Calculated properties

fcc Ag, vacancy adjacent to a substitutional nickel dopant, in the lowest form on its migration path by DFT (r2SCAN) (remark: a rival form or path lies close; the same calculation in PBEsol missed its lab check) -> V_rel -12.8 Å3
substrate-free ZrO2 film with a thickness of 8 cation layers, cut parallel to the (101) plane of the polar Pca21 crystal, polar axis c, at +3% biaxial strain, bare by r2SCAN on r2SCAN+rVV10 geometries (remark: not checked against measurements; it may have no barrier to the lower form; only metastable) -> E_vac at the face with positive polarisation charge referenced to E_vac at the face with negative polarisation charge -0.90 eV